Ba2SrCaS4 (#10) | DFT-HSE06 | calculated bandgap: 3.12 eV
HfTi3Ni4Ga2Bi2 (C2) | DFT-HSE06 (remark: doubtful) | calculated bandgap: 0.62 eV
Ta5Nb2Co6 (#166), (10-11)-oriented surface, t_film = 12.6 Å | HSE03 | calculated bandgap: 0.00 eV
Sr2MgV2O8 (R-3m) | DFT-PBEsol | calculated bandgap: 3.46 eV
triiron silicide (Fe3Si) (#194), (0001)-oriented surface, t_film = 6.1 Å | DFT-HSE06 | calculated bandgap: 0.00 eV; vs measured: bulk Fe3Si (Fm-3m): band gap = 0 eV (metallic, no gap)
AgCu2PSe4 (#121), (100)-oriented surface, t_film = 14.3 Å | MS0 | calculated bandgap: 1.16 eV
Cd4HgS3Se2 (#44), (100)-oriented surface, t_film = 8.4 Å | DFT-HSE06 | calculated bandgap: 2.23 eV
Fe4Si7Ge (Imm2) | DFT-HSE06 | calculated bandgap: 0.97 eV
BaNCOI (Pnma), (001) surface, 17.7 Å film | DFT-HSE06 | calculated bandgap: 4.99 eV
RbLiCl2 (P4/nmm) | r2SCAN+rVV10 | calculated bandgap: 5.66 eV
Sr2SeI2 (C2/m) | HSE06+D3(BJ) | calculated bandgap: 3.77 eV
Cs2CaSe2 (Ibam) | OFR2 | calculated bandgap: 2.34 eV
PdNi2Al3 (#123), (110)-oriented surface, t_film = 6.2 Å | HSE03 | calculated bandgap: 0.00 eV
RhPdNiAl (#216), (110)-oriented surface, t_film = 6.3 Å | TM | calculated bandgap: 0.00 eV
YIrSn (#62), (001)-oriented surface, t_film = 11.9 Å | HSE12s | calculated bandgap: 0.00 eV
Bi4Sb2SeTe8 (#8) | sX-LDA | calculated bandgap: 0.59 eV